cubic N12P6SZn4 in I-43m; hybrid DFT (HSE06); computed min. direct gap 5.99 eV
hexagonal Ac3O7V in P63; hybrid DFT (HSE06); computed min. direct gap 4.33 eV; computed SOC-corrected band gap 4.15 eV